DFT results

Task: estimate the PBEsol result for MoCo2B4 in Immm (+1.5% biaxial strain in the (010) plane).
Answer: maximum distance from B to its first-shell neighbors 2.046 Å and out-of-plane strain normal to (010) -1.079 %